formula  symmetry  theory  remark  magnetic moment [μB/atom]
Ga5GeSb3Te  P1  r2SCAN+rVV10  -  0.0
GaLiRb2F6  R-3m  r2SCAN  -  0.0
ilmenite-type CdGeO3  -  HSE06  -  0.0
Li12Na3KSi4O16  I4/m  r2SCAN  -  0.0
CuY4Te3  Cmcm  r2SCAN  -  0.0
Rh5Sc2Te  Pbam  r2SCAN  -  0.0
CrCuAs2S6  P2_1/c  r2SCAN+rVV10  the magnetic order is undecided  0.3
Ga2Sr3O6  R-3c  HSEsol  -  0.0
Ta2MnTe6  C2/m  r2SCAN+rVV10  the magnetic order is undecided  0.3
Ni5P2  P63cm  r2SCAN  -  0.0
Pd5Te  C2/m  r2SCAN  -  0.0
Mg16Cr7WN24  Pm  r2SCAN  the magnetic order is undecided  0.2